Calculated properties

## ordered Mg₀.₂₅Zn₀.₇₅S (space group P4̄3m)
G0W0@r²SCAN, before the exciton results
calculated band gap by G0W0, before the exciton: 4.08 eV

## AgCuZnGeTe4 (space group I-4)
DFT (r2SCAN) results
density: 5.90 g/cm³
energy above competing phases: 24 meV/atom
cohesive energy: 2.86 eV/atom

## NdAsO4 (space group I41/a)
r²SCAN+rVV10 results
energy of formation: -2.63 eV per atom

## Rb3BP2 (space group C2/c)
the study of doping limits (r²SCAN+rVV10, against HSE06's band edges) results
n-type doping limit below the conduction-band bottom: -0.17 eV

## magnesium aluminium oxide spinel
hybrid DFT (HSE06) results
energy of formation: -3.10 eV per atom
experimental value: formation enthalpy -2300.3 kJ/mol, or -3.4059 eV/atom (spinel, 298 K)

## NbNiB (space group Cmcm), (1 1 1) surface plane, without spin polarization
DFT (r2SCAN) results
surface energy: 2.67 J/m²

## Ba3Ir2Ga (space group P21/c)
DFT (r2SCAN) results
calculated band gap: 0.00 eV

## Ta4GaC2 (space group Cmcm)
DFT (PBEsol) results
net moment: 0.00 μB per atom